Relaxed structures from a DFT study of these cases:
- tetrakis(dimethylamido)hafnium adsorbed on a full inhibitor layer of ethanol (bound by EtOH + OH* → C2H5O* + H2O; 5.7 per nm²) on wurtzite CoO(0001) with 5.7 bridging OH per nm² (a model of cobalt's native oxide)
- the reaction [C2H5O]* + Hf(NMe2)4 → NMe2* + [C2H5O]Hf(NMe2)3 (Hf(NMe2)4 = tetrakis(dimethylamido)hafnium) at a full inhibitor layer of ethanol (bound by EtOH + OH* → C2H5O* + H2O; 5.7 per nm²) on wurtzite CoO(0001) with 5.7 bridging OH per nm² (a model of cobalt's native oxide)
- tetrakis(dimethylamido)hafnium adsorbed on a full inhibitor layer of ethanol (bound by EtOH + OH* → C2H5O* + H2O; 5.7 per nm²), less one molecule per cell, on wurtzite CoO(0001) with 5.7 bridging OH per nm² (a model of cobalt's native oxide)
- the reaction [C2H5O]* + Hf(NMe2)4 → NMe2* + [C2H5O]Hf(NMe2)3 (Hf(NMe2)4 = tetrakis(dimethylamido)hafnium) at a full inhibitor layer of ethanol (bound by EtOH + OH* → C2H5O* + H2O; 5.7 per nm²), less one molecule per cell, on wurtzite CoO(0001) with 5.7 bridging OH per nm² (a model of cobalt's native oxide)
- the reaction O-H* + Hf(NMe2)4 → O-Hf(NMe2)3* + HNMe2 (Hf(NMe2)4 = tetrakis(dimethylamido)hafnium) at a full inhibitor layer of ethanol (bound by EtOH + OH* → C2H5O* + H2O; 5.7 per nm²), less one molecule per cell, on wurtzite CoO(0001) with 5.7 bridging OH per nm² (a model of cobalt's native oxide)

They can include metastable forms and reference structures, such as a clean host or a free molecule. Learned potentials proposed many of the starting structures, and made any amorphous part.

A slab (C16Co48H48O56), relaxed in r2SCAN+rVV10 with the first 40 atoms held:
168
Lattice="12.7368 0 0 -6.3684 11.0304 0 0 0 25" pbc="T T F"
H 1.754 0.906 6.001
H 8.122 0.905 6.001
H 0.161 3.662 6
H 6.529 3.664 6.001
H -1.429 6.42 6.001
H 4.937 6.42 6.001
H -3.023 9.176 6.001
H 3.343 9.177 6.001
O 1.616 0.841 6.953
O 7.983 0.842 6.953
O 4.662 0.851 7.036
O 11.029 0.853 7.035
O 0.023 3.599 6.952
O 3.07 3.609 7.035
O 6.391 3.6 6.953
O 9.437 3.61 7.036
O -1.568 6.356 6.953
O 1.477 6.366 7.035
O 4.799 6.357 6.953
O 7.845 6.368 7.035
O -3.161 9.113 6.953
O -0.115 9.124 7.035
O 3.206 9.114 6.953
O 6.253 9.125 7.036
Co -0.131 1.685 7.573
Co 6.237 1.686 7.574
Co -1.722 4.443 7.574
Co 4.645 4.444 7.574
Co -3.314 7.199 7.574
Co 3.053 7.201 7.574
Co -4.906 9.958 7.574
Co 1.461 9.959 7.574
Co 3.227 1.888 7.74
Co 9.595 1.89 7.74
Co 1.635 4.645 7.739
Co 8.002 4.647 7.74
Co 0.044 7.403 7.741
Co 6.411 7.405 7.739
Co -1.549 10.16 7.74
Co 4.818 10.162 7.739
O 6.332 1.783 9.549
O -0.08 1.873 9.52
O -1.62 4.604 9.533
O 4.836 4.61 9.499
O -3.22 7.397 9.515
O 3.105 7.354 9.544
O 1.486 10.138 9.539
O -4.895 10.167 9.498
O 3.216 1.821 9.673
O 9.585 1.865 9.687
O 1.56 4.585 9.694
O 7.935 4.619 9.696
O 0.007 7.321 9.702
O 6.361 7.357 9.671
O -1.602 10.088 9.699
O 4.703 10.077 9.685
Co -3.31 9.247 10.13
Co 7.956 0.936 10.227
Co 1.509 0.974 10.161
Co 6.351 3.612 10.22
Co 3.23 3.709 10.183
Co -1.66 6.433 10.205
Co 4.724 6.445 10.151
Co 3.051 9.199 10.203
Co -0.075 3.666 10.296
Co 9.556 3.72 10.343
Co 7.971 6.485 10.33
Co 6.336 9.201 10.312
Co 4.773 0.894 10.386
Co 11.162 0.902 10.35
Co 1.587 6.416 10.402
Co -0.021 9.16 10.373
O 1.607 1.046 12.048
O 3.389 3.765 12.119
O -1.773 6.441 12.127
O 4.715 6.405 12.075
O -3.473 9.355 12.051
O 8.227 0.999 12.153
O 6.419 3.416 12.185
O -0.034 3.619 12.228
O 2.921 9.212 12.17
O 11.242 0.741 12.297
O 9.474 3.825 12.305
O 7.939 6.57 12.294
O 6.316 9.109 12.264
O 4.739 0.838 12.391
O 1.594 6.334 12.411
O -0.059 9.045 12.358
Co 3.162 1.924 12.729
Co 4.974 4.618 12.713
Co 7.828 4.681 12.73
Co 9.814 1.936 12.786
Co 1.654 4.398 12.785
Co 3.185 7.371 12.755
Co -3.201 7.552 12.775
Co -1.773 9.948 12.817
Co 4.638 9.926 12.812
Co -4.981 10.299 12.81
Co 6.506 1.618 12.871
Co 1.435 10.21 12.87
Co -1.561 4.641 13.022
Co -0.139 7.159 12.984
Co 6.238 7.311 13.04
Co 0.09 1.84 13.243
O 1.926 2.813 14.109
O 6.3 5.409 14.058
O 4.499 8.206 14.117
O 11.079 2.713 14.19
O -2.278 8.61 14.25
O 6.977 0.296 14.262
O -0.606 5.797 14.335
O 0.656 0.217 14.355
H 5.086 0.176 15.076
H 4.462 2.564 15.092
H 1.297 5.436 15.051
H -4.156 8.803 15.121
H 6.324 9.525 15.223
H 5.202 10.891 15.24
H 8.611 2.596 15.318
C 0.243 5.29 15.339
C -3.092 9.015 15.335
H -0.256 9.798 15.347
C -0.25 10.895 15.303
H 0.094 4.209 15.416
H 3.834 4.19 15.385
C 6.48 5.148 15.441
H 8.625 5.408 15.396
H 2.162 7.62 15.369
C 6.267 10.614 15.353
C 2.33 2.645 15.454
H 3.292 6.267 15.548
C 4.23 8.206 15.514
H -3.04 10.107 15.468
H 9.457 1.081 15.624
C 10.746 2.82 15.563
H 6.507 4.061 15.604
H 2.26 1.581 15.702
C 3.742 3.143 15.684
H -2.057 3.881 15.845
H 7.717 6.87 15.811
H 3.992 9.225 15.848
C 9.432 2.143 15.886
C 7.755 5.785 15.947
C 3.082 7.291 15.866
H 5.62 5.535 16.004
H 1.641 3.178 16.123
H 5.13 7.896 16.063
H -1.189 2.38 16.173
H -2.682 7.244 16.478
C 6.527 0.444 16.641
H 6.537 1.536 16.6
H 0.108 7.026 16.611
C -2.686 8.325 16.62
H 4.027 3.057 16.737
C -0.003 5.943 16.683
C -6.012 10.963 16.758
H 7.525 0.104 16.924
H 0.297 1.007 16.936
H 2.898 7.286 16.944
H -1.679 8.627 16.915
H -4.977 10.648 16.913
H 9.193 2.229 16.95
H 7.908 5.578 17.009
H -1.014 5.73 17.036
H 5.822 0.135 17.418
H 0.708 5.568 17.425
H -3.376 8.573 17.432
H 6.098 10.457 17.497

A slab (C24Co48H72HfN4O56), relaxed in r2SCAN+rVV10 with the first 40 atoms held:
205
Lattice="12.7368 0 0 -6.3684 11.0304 0 0 0 30" pbc="T T F"
H 1.754 0.906 6
H 8.122 0.905 6.001
H 0.161 3.662 6
H 6.529 3.664 6.001
H -1.429 6.42 6.001
H 4.937 6.42 6
H -3.023 9.176 6.001
H 3.343 9.177 6.001
O 1.616 0.841 6.953
O 7.983 0.842 6.953
O 4.662 0.851 7.036
O 11.029 0.853 7.035
O 0.023 3.599 6.952
O 3.07 3.609 7.035
O 6.391 3.6 6.953
O 9.437 3.61 7.036
O -1.568 6.356 6.953
O 1.477 6.366 7.035
O 4.799 6.357 6.953
O 7.845 6.368 7.035
O -3.161 9.113 6.953
O -0.115 9.124 7.035
O 3.206 9.114 6.953
O 6.253 9.125 7.036
Co -0.131 1.685 7.573
Co 6.237 1.686 7.574
Co -1.722 4.443 7.574
Co 4.645 4.444 7.575
Co -3.314 7.199 7.574
Co 3.053 7.201 7.575
Co -4.906 9.958 7.574
Co 1.461 9.959 7.574
Co 3.227 1.888 7.74
Co 9.595 1.89 7.74
Co 1.635 4.645 7.739
Co 8.002 4.647 7.74
Co 0.044 7.403 7.741
Co 6.411 7.405 7.74
Co -1.549 10.16 7.74
Co 4.818 10.162 7.739
O -0.07 1.858 9.537
O -1.622 4.582 9.523
O 4.834 4.597 9.5
O 3.103 7.316 9.541
O -3.21 7.39 9.506
O -4.865 10.188 9.509
O 1.503 10.152 9.536
O 6.294 1.783 9.554
O 3.153 1.796 9.7
O 9.547 1.862 9.692
O 1.585 4.604 9.696
O 7.938 4.607 9.694
O 0.025 7.329 9.696
O 6.351 7.343 9.666
O -1.595 10.108 9.688
O 4.721 10.071 9.669
Co -3.287 9.239 10.125
Co 3.071 9.169 10.129
Co 7.909 0.949 10.25
Co 6.35 3.607 10.239
Co -0.055 3.681 10.25
Co 3.235 3.689 10.19
Co -1.636 6.423 10.167
Co 4.724 6.424 10.171
Co 1.482 0.95 10.285
Co 11.13 0.897 10.308
Co 7.972 6.478 10.309
Co -0.025 9.17 10.348
Co 6.362 9.196 10.278
Co 4.742 0.9 10.411
Co 9.554 3.719 10.354
Co 1.58 6.425 10.451
O -3.356 9.347 12.039
O 3.435 3.751 12.119
O -1.708 6.382 12.072
O 4.718 6.397 12.096
O 3.016 9.16 12.084
O 1.454 1.023 12.24
O 8.108 0.999 12.199
O 6.444 3.442 12.189
O 0.05 3.699 12.184
O 6.374 9.132 12.21
O 11.143 0.721 12.265
O 9.5 3.809 12.317
O 7.966 6.579 12.264
O -0.031 9.114 12.321
O 4.657 0.869 12.414
O 1.556 6.394 12.462
Co 1.52 10.184 12.62
Co 7.848 4.686 12.733
Co -3.137 7.515 12.654
Co 9.705 1.923 12.83
Co 3.072 1.96 12.822
Co 1.735 4.464 12.814
Co 5.012 4.621 12.752
Co 3.191 7.355 12.787
Co 4.698 9.897 12.781
Co -1.753 10.005 12.903
Co -4.888 10.218 12.909
Co 6.372 1.654 13.038
Co -0.116 1.931 12.97
Co -1.532 4.645 13.008
Co 6.266 7.338 13.008
Co -0.207 7.259 13.112
O 11.118 2.631 14.148
O 6.345 5.482 14.072
O 4.541 8.269 14.08
O -1.916 8.369 14.08
O 2.058 3.023 14.235
O -0.631 5.767 14.366
H 1.941 10.681 14.429
N 6.851 1.157 14.802
O -4.751 10.19 14.769
H 0.335 10.043 14.985
H 5.945 10.438 15.042
H 3.903 3.467 15.071
H 1.289 5.672 15.077
C 1.041 10.887 15.072
H 0.557 0.856 15.296
H 8.763 5.407 15.25
H -3.583 8.247 15.304
C 2.848 3.322 15.372
H 8.013 3.796 15.411
H 0.306 4.252 15.397
C 0.276 5.345 15.359
C -2.494 8.145 15.372
C -5.814 10.786 15.442
C 6.617 5.444 15.47
C 4.396 8.334 15.495
C 11.027 2.649 15.567
H 3.951 6.233 15.628
H 10.489 0.575 15.719
H 9.106 1.69 15.693
H -2.243 7.121 15.666
H 2.524 7.286 15.675
H 5.787 2.66 15.788
H 2.528 4.274 15.816
C 7.975 4.837 15.755
H 3.922 9.285 15.779
H -2.095 3.628 15.886
H 6.581 6.466 15.873
H 2.975 1.256 15.978
C 6.178 1.658 15.979
H -0.706 2.54 15.999
H 5.834 4.871 15.984
C 3.562 7.182 16.007
H 5.388 8.326 15.959
C 10.124 1.545 16.069
H -2.272 10.149 16.083
H 1.467 10.826 16.087
H 5.332 1.03 16.299
C 2.752 2.233 16.417
C -1.997 9.137 16.395
H -0.914 9.086 16.526
C -0.057 5.904 16.729
H -0.038 6.996 16.722
H 6.862 1.717 16.843
H 1.74 2.194 16.828
H 8.192 4.85 16.827
C -5.759 10.484 16.931
H -1.051 5.582 17.048
H 3.566 7.147 17.099
H 6.963 9.403 17.097
H 10.092 1.522 17.162
H 3.452 2.421 17.235
H -2.467 8.944 17.362
H -4.831 10.871 17.355
H 0.67 5.553 17.467
H 1.173 8.907 17.513
H 6.134 10.932 17.463
H 5.955 3.729 18.11
H 8.366 2.965 18.167
H 2.662 9.501 18.252
H 4.274 0.2 18.444
C 1.627 9.195 18.472
H 2.161 7.16 18.975
O 0.924 10.275 19.01
C 8.208 2.768 19.238
C 5.921 3.506 19.188
H 2.936 0.963 19.312
C 3.692 0.165 19.372
H 4.896 3.231 19.444
C 1.629 8.006 19.415
H -3.215 10.236 19.382
H 8.873 1.94 19.517
N 6.83 2.443 19.542
H 0.606 7.69 19.627
H 6.164 4.44 19.719
H 8.549 3.654 19.796
Hf 6.538 0.558 20.228
H 2.116 8.267 20.358
N 4.546 0.322 20.531
C 3.8 0.256 21.768
H 3.043 1.052 21.823
H -3.101 10.328 21.87
N 7.417 0.475 22.05
H 0.524 9.467 22.07
H 8.089 2.435 22.32
H 4.469 0.368 22.623
C 1.064 10.2 22.681
C 8.121 1.469 22.827
H 2.087 9.82 22.823
H 9.176 1.197 22.98
H 0.578 10.219 23.668
H 7.672 1.596 23.823

A slab (C16Co48H49NO55), relaxed in r2SCAN+rVV10 with the first 40 atoms held:
169
Lattice="12.7368 0 0 -6.3684 11.0304 0 0 0 30" pbc="T T F"
H 1.754 0.906 6
H 8.122 0.905 6.001
H 0.161 3.662 6
H 6.529 3.664 6.001
H -1.429 6.42 6.001
H 4.937 6.42 6
H -3.023 9.176 6.001
H 3.343 9.177 6.001
O 1.616 0.841 6.953
O 7.983 0.842 6.953
O 4.662 0.851 7.036
O 11.029 0.853 7.035
O 0.023 3.599 6.952
O 3.07 3.609 7.035
O 6.391 3.6 6.953
O 9.437 3.61 7.036
O -1.568 6.356 6.953
O 1.477 6.366 7.035
O 4.799 6.357 6.953
O 7.845 6.368 7.035
O -3.161 9.113 6.953
O -0.115 9.124 7.035
O 3.206 9.114 6.953
O 6.253 9.125 7.036
Co -0.131 1.685 7.573
Co 6.237 1.686 7.574
Co -1.722 4.443 7.574
Co 4.645 4.444 7.575
Co -3.314 7.199 7.574
Co 3.053 7.201 7.575
Co -4.906 9.958 7.574
Co 1.461 9.959 7.574
Co 3.227 1.888 7.74
Co 9.595 1.89 7.74
Co 1.635 4.645 7.739
Co 8.002 4.647 7.74
Co 0.044 7.403 7.741
Co 6.411 7.405 7.74
Co -1.549 10.16 7.74
Co 4.818 10.162 7.739
O -0.068 1.855 9.538
O -1.621 4.582 9.523
O 4.835 4.596 9.5
O 3.103 7.316 9.539
O -3.209 7.389 9.506
O -4.867 10.186 9.509
O 1.502 10.155 9.535
O 6.296 1.785 9.555
O 3.152 1.796 9.7
O 9.551 1.861 9.693
O 1.582 4.602 9.697
O 7.938 4.606 9.694
O 0.023 7.33 9.696
O 6.351 7.342 9.665
O -1.596 10.108 9.688
O 4.721 10.075 9.669
Co -3.289 9.238 10.124
Co 3.071 9.17 10.123
Co 6.35 3.607 10.243
Co 3.235 3.69 10.189
Co -1.637 6.422 10.169
Co 4.723 6.423 10.17
Co 1.483 0.947 10.289
Co 11.134 0.898 10.317
Co 7.912 0.952 10.253
Co -0.056 3.677 10.253
Co 7.971 6.477 10.307
Co -0.024 9.171 10.344
Co 6.359 9.195 10.277
Co 4.744 0.901 10.407
Co 9.554 3.719 10.353
Co 1.579 6.425 10.448
O -3.36 9.346 12.04
O 3.435 3.754 12.12
O -1.709 6.384 12.075
O 4.717 6.399 12.094
O 3.014 9.159 12.076
O 1.459 1.008 12.245
O 8.112 1.004 12.204
O 6.448 3.441 12.194
O 0.043 3.688 12.187
O 6.365 9.128 12.208
O 11.152 0.727 12.275
O 9.502 3.812 12.316
O 7.962 6.579 12.262
O -0.033 9.115 12.318
O 4.662 0.87 12.411
O 1.553 6.393 12.457
Co 1.52 10.187 12.611
Co 5.015 4.623 12.749
Co 7.85 4.69 12.732
Co -3.141 7.514 12.655
Co 9.712 1.927 12.83
Co 3.075 1.958 12.808
Co 1.729 4.464 12.803
Co 3.188 7.355 12.783
Co 4.691 9.899 12.781
Co -1.752 10.004 12.894
Co -4.894 10.203 12.916
Co 6.372 1.658 13.047
Co -0.098 1.926 13.004
Co -1.531 4.646 13.013
Co 6.264 7.339 13.016
Co -0.21 7.261 13.111
O 6.341 5.49 14.071
O 4.527 8.268 14.081
O -1.924 8.374 14.082
O 11.113 2.643 14.155
O 2.036 3.008 14.217
O -0.625 5.772 14.368
H 1.943 10.687 14.419
N 6.836 1.137 14.811
O -4.848 10.129 14.783
H 0.349 10.018 14.971
H 5.856 10.478 15.01
H 3.882 3.404 15.071
H 1.304 5.666 15.053
C 1.043 10.871 15.066
H 0.529 0.857 15.24
H 7.921 3.73 15.349
H 8.731 5.318 15.34
H -3.598 8.231 15.296
C 2.823 3.286 15.364
H 0.304 4.271 15.426
C 0.29 5.363 15.359
C -2.506 8.162 15.375
C -5.894 10.792 15.417
C 6.58 5.415 15.475
C 4.373 8.35 15.494
C 11.006 2.694 15.571
H 2.436 7.425 15.608
H 9.071 1.759 15.659
H 3.794 6.286 15.693
H -2.232 7.151 15.692
H 10.435 0.636 15.823
H 5.756 2.621 15.807
H 2.523 4.245 15.806
C 7.905 4.741 15.77
H 3.975 9.337 15.769
H -2.091 3.689 15.866
H 6.581 6.43 15.895
H 2.896 1.217 15.965
C 6.161 1.624 15.992
H -0.735 2.566 16.017
H 5.762 4.866 15.96
C 3.444 7.274 16.006
H 5.357 8.266 15.969
H -2.332 10.187 16.032
C 10.067 1.63 16.093
H 1.476 10.803 16.078
H 5.327 0.985 16.319
C 2.688 2.196 16.404
C -2.045 9.191 16.378
H -0.963 9.161 16.524
C -0.014 5.966 16.716
H 0 7.057 16.67
H 6.856 1.7 16.848
H 1.669 2.18 16.798
H 8.077 4.66 16.848
C -5.879 10.534 16.915
H -1 5.652 17.068
H 3.382 7.29 17.098
H 6.783 9.463 17.112
H 9.984 1.68 17.183
H 3.377 2.364 17.236
H -2.527 9.02 17.345
H -4.939 10.885 17.344
H 12.399 0.012 17.418
H 0.731 5.644 17.449

A slab (C22Co48H68HfN4O56), relaxed in r2SCAN+rVV10 with the first 40 atoms held:
199
Lattice="12.7368 0 0 -6.3684 11.0304 0 0 0 30" pbc="T T F"
H 1.754 0.906 6
H 8.122 0.905 6.001
H 0.161 3.662 6
H 6.529 3.664 6.001
H -1.429 6.42 6.001
H 4.937 6.42 6
H -3.023 9.176 6.001
H 3.343 9.177 6.001
O 1.616 0.841 6.953
O 7.983 0.842 6.953
O 4.662 0.851 7.036
O 11.029 0.853 7.035
O 0.023 3.599 6.952
O 3.07 3.609 7.035
O 6.391 3.6 6.953
O 9.437 3.61 7.036
O -1.568 6.356 6.953
O 1.477 6.366 7.035
O 4.799 6.357 6.953
O 7.845 6.368 7.035
O -3.161 9.113 6.953
O -0.115 9.124 7.035
O 3.206 9.114 6.953
O 6.253 9.125 7.036
Co -0.131 1.685 7.573
Co 6.237 1.686 7.574
Co -1.722 4.443 7.574
Co 4.645 4.444 7.575
Co -3.314 7.199 7.574
Co 3.053 7.201 7.575
Co -4.906 9.958 7.574
Co 1.461 9.959 7.574
Co 3.227 1.888 7.74
Co 9.595 1.89 7.74
Co 1.635 4.645 7.739
Co 8.002 4.647 7.74
Co 0.044 7.403 7.741
Co 6.411 7.405 7.74
Co -1.549 10.16 7.74
Co 4.818 10.162 7.739
O 6.292 1.807 9.515
O -0.068 1.854 9.514
O -1.646 4.555 9.53
O 4.761 4.599 9.509
O 3.124 7.33 9.52
O -3.186 7.353 9.509
O -4.837 10.147 9.536
O 1.514 10.13 9.542
O 3.134 1.839 9.695
O 9.523 1.859 9.693
O 1.608 4.618 9.689
O 7.97 4.617 9.699
O 0.017 7.369 9.717
O 6.383 7.39 9.687
O -1.572 10.093 9.694
O 4.772 10.059 9.672
Co 6.334 3.658 10.125
Co 4.742 6.446 10.137
Co -3.242 9.199 10.135
Co 3.109 9.175 10.139
Co 1.486 0.944 10.243
Co 7.899 0.93 10.199
Co -0.03 3.688 10.202
Co -1.613 6.394 10.179
Co 4.711 0.902 10.317
Co 11.124 0.893 10.269
Co 3.199 3.697 10.339
Co 7.984 6.484 10.324
Co 9.552 3.69 10.416
Co 1.594 6.44 10.422
Co -0.004 9.197 10.446
Co 6.373 9.218 10.407
O 6.41 3.495 12.079
O 0.081 3.64 12.109
O -1.63 6.248 12.096
O 4.786 6.38 12.058
O -3.241 9.121 12.055
O 3.069 9.128 12.066
O 11.08 0.728 12.191
O 1.436 0.992 12.201
O 7.927 1.016 12.177
O 4.585 0.829 12.331
O 3.299 3.709 12.276
O 7.959 6.528 12.292
O 9.456 3.677 12.391
O 1.616 6.424 12.397
O -0.015 9.208 12.436
O 6.397 9.213 12.379
Co 6.205 1.667 12.466
Co 4.927 4.593 12.717
Co -3.091 7.329 12.732
Co -4.715 10.189 12.736
Co -0.187 1.867 12.782
Co 7.85 4.645 12.754
Co 3.252 7.347 12.751
Co 1.622 10.185 12.763
Co 9.582 1.752 13.045
Co -1.508 4.493 12.97
Co -0.122 7.253 13.03
Co 6.278 7.331 13.016
Co 4.626 9.991 13.01
Co 2.984 1.878 13.07
Co 1.603 4.509 13.083
Co -1.795 10.006 13.101
O 11.184 2.619 14.114
O 6.325 5.339 14.05
O -0.104 5.441 14.139
O -1.817 8.093 14.125
O 4.631 8.153 14.094
O -3.401 10.878 14.183
O 2.977 10.92 14.162
O 2.034 3.011 14.473
H 6.912 0.753 15.032
H -0.082 5.367 15.096
H 3.691 4.032 15.208
H 8.128 2.011 15.299
H -4.534 8.707 15.284
H -5.742 9.998 15.287
C 6.461 4.938 15.4
H 8.624 4.886 15.421
C -1.412 2.6 15.521
C 2.873 3.366 15.549
H 6.355 3.843 15.465
C -1.775 7.806 15.508
C 4.618 8.119 15.512
C 2.524 11.026 15.5
H 11.681 0.48 15.602
C 7.785 1.024 15.639
H 0.408 1.488 15.56
H 3.603 6.231 15.616
C -3.712 10.689 15.552
H -1.799 6.716 15.653
H 2.532 7.633 15.715
H 0.37 7.953 15.677
C -4.811 9.659 15.75
H -0.91 3.521 15.853
H 7.927 6.44 15.906
H 5.586 7.748 15.881
H 4.504 9.14 15.903
H 2.163 10.048 15.854
H 2.334 0.612 15.99
C -0.601 1.404 15.972
H 3.37 2.468 15.951
H 10.329 2.596 15.988
H 5.648 5.369 16.002
C 7.8 5.356 15.974
C 3.504 7.238 16.028
H -2.662 8.209 16.01
H -0.486 9.468 16.002
C -0.525 8.383 16.141
H -2.81 10.38 16.097
H 9.724 0.28 16.157
H 1.645 4.972 16.312
H 7.464 1.12 16.681
C 2.104 4.045 16.669
H -5.006 9.482 16.813
H 1.315 3.386 17.039
H 7.882 5.061 17.023
H 5.143 0.88 17.085
H -0.533 1.343 17.063
H 3.515 7.169 17.12
H -0.488 8.17 17.212
H 5.676 3.218 17.519
H 2.768 4.299 17.5
H 3.991 9.938 17.939
H 9.161 2.375 17.999
H 1.738 8.806 18.089
C 5.191 0.706 18.172
H -0.886 10.692 18.32
H 4.167 0.826 18.559
C 5.737 2.986 18.593
H 9.368 4.04 18.553
N 6.119 1.607 18.819
H 10.679 2.862 18.763
C 9.586 2.991 18.806
H 10.687 0.26 19.036
H 4.748 3.207 19.024
H 6.46 3.67 19.047
C 3.814 10.324 18.954
C 1.712 9.192 19.118
N 2.404 10.457 19.242
H 0.658 9.291 19.405
H 4.306 9.628 19.652
H 2.152 8.422 19.771
Hf 7.751 1.055 19.929
N 9.035 2.61 20.091
H 9.305 4.479 21.038
C 9.543 3.414 21.176
H 10.637 3.337 21.261
H 5.298 1.718 21.68
N 7.068 0.597 21.788
H 9.106 3.089 22.121
H 2.327 10.368 22.214
C 5.827 1.06 22.372
H 5.157 0.221 22.618
C 1.405 10.727 22.678
H 0.794 9.848 22.934
H 6.001 1.616 23.305
H 8.043 0.19 23.623

A slab (C22Co48H68HfN4O56), relaxed in r2SCAN+rVV10 with the first 40 atoms held:
199
Lattice="12.7368 0 0 -6.3684 11.0304 0 0 0 30" pbc="T T F"
H 1.754 0.906 6
H 8.122 0.905 6.001
H 0.161 3.662 6
H 6.529 3.664 6.001
H -1.429 6.42 6.001
H 4.937 6.42 6
H -3.023 9.176 6.001
H 3.343 9.177 6.001
O 1.616 0.841 6.953
O 7.983 0.842 6.953
O 4.662 0.851 7.036
O 11.029 0.853 7.035
O 0.023 3.599 6.952
O 3.07 3.609 7.035
O 6.391 3.6 6.953
O 9.437 3.61 7.036
O -1.568 6.356 6.953
O 1.477 6.366 7.035
O 4.799 6.357 6.953
O 7.845 6.368 7.035
O -3.161 9.113 6.953
O -0.115 9.124 7.035
O 3.206 9.114 6.953
O 6.253 9.125 7.036
Co -0.131 1.685 7.573
Co 6.237 1.686 7.574
Co -1.722 4.443 7.574
Co 4.645 4.444 7.575
Co -3.314 7.199 7.574
Co 3.053 7.201 7.575
Co -4.906 9.958 7.574
Co 1.461 9.959 7.574
Co 3.227 1.888 7.74
Co 9.595 1.89 7.74
Co 1.635 4.645 7.739
Co 8.002 4.647 7.74
Co 0.044 7.403 7.741
Co 6.411 7.405 7.74
Co -1.549 10.16 7.74
Co 4.818 10.162 7.739
O 6.294 1.808 9.516
O -0.071 1.855 9.514
O -1.644 4.557 9.53
O 4.758 4.599 9.509
O 3.125 7.325 9.521
O -3.186 7.354 9.509
O -4.839 10.146 9.536
O 1.517 10.131 9.541
O 3.13 1.837 9.695
O 9.525 1.86 9.691
O 1.605 4.616 9.69
O 7.968 4.62 9.697
O 0.019 7.368 9.716
O 6.38 7.389 9.688
O -1.572 10.093 9.693
O 4.774 10.059 9.672
Co 6.332 3.66 10.124
Co 4.743 6.443 10.145
Co -3.243 9.201 10.134
Co 3.113 9.171 10.134
Co 1.482 0.942 10.244
Co 7.902 0.931 10.2
Co -0.032 3.686 10.206
Co -1.612 6.396 10.18
Co 4.709 0.902 10.312
Co 11.123 0.892 10.273
Co 3.197 3.696 10.339
Co 7.983 6.486 10.325
Co 9.551 3.691 10.41
Co 1.595 6.438 10.425
Co -0.002 9.198 10.44
Co 6.373 9.217 10.409
O 6.406 3.502 12.077
O 0.077 3.638 12.115
O -1.629 6.252 12.098
O 4.788 6.376 12.068
O -3.243 9.132 12.054
O 3.076 9.117 12.06
O 11.069 0.724 12.192
O 1.42 0.992 12.202
O 7.929 1.023 12.179
O 4.587 0.832 12.325
O 3.298 3.71 12.274
O 7.963 6.533 12.294
O 9.453 3.681 12.381
O 1.617 6.422 12.4
O -0.01 9.211 12.428
O 6.397 9.208 12.383
Co 6.205 1.674 12.46
Co 4.925 4.591 12.734
Co 7.848 4.648 12.749
Co -3.088 7.341 12.727
Co -4.722 10.192 12.742
Co 1.63 10.184 12.741
Co -0.202 1.868 12.787
Co 3.255 7.341 12.759
Co -1.513 4.496 12.968
Co -0.118 7.256 13.03
Co 6.281 7.328 13.026
Co 4.625 9.987 13.012
Co 9.575 1.761 13.052
Co 2.979 1.876 13.058
Co 1.601 4.507 13.087
Co -1.79 10.013 13.096
O 11.156 2.618 14.119
O 6.33 5.336 14.064
O -0.106 5.438 14.143
O -1.805 8.111 14.114
O 4.633 8.151 14.105
O -3.402 10.89 14.177
O 2.975 10.912 14.152
O 2.048 3.007 14.474
H 6.848 0.503 14.996
H -0.083 5.365 15.101
H 3.693 4.082 15.162
H 8.704 4.927 15.319
H -4.525 8.756 15.341
H -5.737 10.041 15.32
H 7.928 1.847 15.394
C 6.542 4.996 15.423
C -1.442 2.62 15.528
C 2.921 3.372 15.52
C -1.772 7.826 15.498
C 4.617 8.122 15.524
C 2.505 10.929 15.486
H 0.374 1.504 15.577
H 6.437 3.907 15.551
H -1.836 6.737 15.642
C -3.71 10.747 15.551
H 11.646 0.5 15.668
C 7.672 0.811 15.652
H 3.65 6.208 15.66
H 8.042 6.516 15.731
H 2.542 7.582 15.685
H 0.376 7.9 15.675
H -0.94 3.545 15.841
C -4.802 9.718 15.785
H 2.231 9.91 15.798
H 3.475 2.487 15.875
C 7.917 5.44 15.887
H 5.59 7.767 15.896
H 4.486 9.141 15.915
H 2.326 0.683 15.954
C -0.631 1.435 16.001
H 10.298 2.625 15.999
H 5.768 5.463 16.049
C 3.514 7.224 16.037
H -2.646 8.26 15.997
H -0.433 9.442 15.991
C -0.505 8.361 16.135
H -2.803 10.467 16.107
H 9.67 0.236 16.161
H 1.646 4.894 16.376
H 7.307 0.796 16.682
C 2.168 3.984 16.688
H 8.073 5.225 16.947
H -4.989 9.567 16.853
H -0.557 1.418 17.092
H 1.429 3.274 17.065
H 3.494 7.189 17.13
H -0.479 8.149 17.208
H -0.975 5.346 17.284
H 2.849 4.248 17.502
H 8.068 2.865 17.898
H -2.972 6.688 17.905
H 6.574 3.769 18.17
H 10.646 0.058 18.316
C -0.88 5.075 18.349
H -0.415 4.087 18.391
C 7.248 3.02 18.614
H 6.689 2.073 18.678
H 9.045 0.644 18.795
H -0.183 5.798 18.802
C -2.805 6.367 18.944
N -2.162 5.071 19.013
C 10.067 0.483 19.149
H -0.058 1.211 19.281
H 8.957 6.344 19.443
H -2.198 7.146 19.431
N 10.644 1.717 19.629
N 7.757 3.439 19.903
H 3.661 10.746 19.939
C -0.731 1.529 20.092
Hf 9.782 3.516 20.072
H -0.325 2.461 20.504
H 6.038 4.518 20.495
C 6.697 3.709 20.846
H 12.068 0.767 20.885
H 6.061 2.825 21.007
H 7.114 4.006 21.809
H -1.955 5.945 21.857
N 10.171 3.949 22.015
H 9.658 1.969 22.511
C -2.069 5.166 22.614
C 10.019 2.886 22.989
H -1.09 5.015 23.093
H -2.752 5.543 23.39
H 10.971 2.646 23.487
H 9.297 3.154 23.774
